{"compound": "FeMnTa", "space_group": "Imma", "method": "r²SCAN", "CIELAB lightness L*": 82, "a* (CIELAB colour)": -1, "CIE 1976 b* coordinate": 5, "C*_ab": 5}
{"compound": "Mg3PdIn3Ge2", "space_group": "P-62m", "method": "r²SCAN", "CIELAB lightness L*": 83, "a* (CIELAB colour)": 5, "CIE 1976 b* coordinate": -1, "C*_ab": 6}
{"compound": "InGe2SbTe5", "space_group": "P3m1", "method": "r2SCAN+rVV10", "CIELAB lightness L*": 81, "a* (CIELAB colour)": 1, "CIE 1976 b* coordinate": -4, "C*_ab": 4}
{"compound": "MoFe2Si", "space_group": "P4/mmm", "method": "r²SCAN", "CIELAB lightness L*": 80, "a* (CIELAB colour)": -1, "CIE 1976 b* coordinate": 5, "C*_ab": 5}
{"compound": "GaNb4GeC2", "space_group": "P-6m2", "method": "r²SCAN", "CIELAB lightness L*": 74, "a* (CIELAB colour)": 3, "CIE 1976 b* coordinate": -3, "C*_ab": 4}
{"compound": "Al4ZnSc5", "space_group": "P4/mmm", "method": "r²SCAN", "CIELAB lightness L*": 81, "a* (CIELAB colour)": -1, "CIE 1976 b* coordinate": 4, "C*_ab": 4}
{"compound": "Ga4Pd4La3", "space_group": "Immm", "method": "r²SCAN", "CIELAB lightness L*": 78, "a* (CIELAB colour)": -1, "CIE 1976 b* coordinate": 1, "C*_ab": 2}
{"compound": "MgZnGa", "space_group": "P-6m2", "method": "r²SCAN", "CIELAB lightness L*": 92, "a* (CIELAB colour)": -5, "CIE 1976 b* coordinate": 10, "C*_ab": 11}
{"compound": "Sc3YC2Se2", "space_group": "P3m1", "method": "r²SCAN", "CIELAB lightness L*": 70, "a* (CIELAB colour)": -5, "CIE 1976 b* coordinate": 7, "C*_ab": 8}
{"compound": "Ti4ZnSbN2", "space_group": "P-6m2", "method": "r²SCAN", "CIELAB lightness L*": 80, "a* (CIELAB colour)": -2, "CIE 1976 b* coordinate": 2, "C*_ab": 3}
{"compound": "Au9Ag2Sb", "space_group": "P4/mmm", "method": "r²SCAN", "CIELAB lightness L*": 85, "a* (CIELAB colour)": 3, "CIE 1976 b* coordinate": 9, "C*_ab": 10}
{"compound": "GaZnRh2", "space_group": "Fm-3m", "method": "r²SCAN", "CIELAB lightness L*": 76, "a* (CIELAB colour)": -2, "CIE 1976 b* coordinate": 0.00, "C*_ab": 2}